Calculated properties

Formula, Case, Method, Remark, Result
"Si(100)-2×1 surface saturated with H–Si–Si–OH dimers, all oriented the same way within a row", surface Si atom (bonded to 4 Si; 2.8 Å below the surface's top heavy atom; one of 8 alike), r²SCAN+rVV10, -, shortest bond length Si-Si 2.35 Å; longest bond length Si-Si 2.37 Å
isolated As⁰–Xe⁰ atom pair, "lowest electronic state found, classical scattering by the repulsive part of the potential, by centre-of-mass energy", scalar-relativistic CCSD(T), not checked against measurements, momentum-transfer cross section (at 100 eV) 5.24 Å²; momentum-transfer cross section (at 300 eV) 3.19 Å²